Q: What does r2SCAN ΔSCF on r2SCAN+rVV10 geometries give for a surface Pd atom (bonded to 9 Pd, and to Al of the adsorbate; level with the adsorbate-free surface's top heavy atom; one of 2 alike) beside the adsorbed product of the step AlMe3 → AlMe2* + Me* on clean Pd(111) (adsorbate coverage of 0.95 per nm²) (remark: its lab check passed, but had no case like this; the product may have lower forms)?
A: The Pd 3d5/2 core-level binding energy relative to EF (calibrated against one experimental peak) is 335.46 eV, the ΔBE(Pd 3d5/2) vs. the substrate peak is 0.38 eV, the Pd 3d5/2 initial-state shift vs. the substrate line is -0.11 eV and the core-hole screening contribution to the Pd 3d5/2 BE shift relative to the substrate signal is 0.49 eV.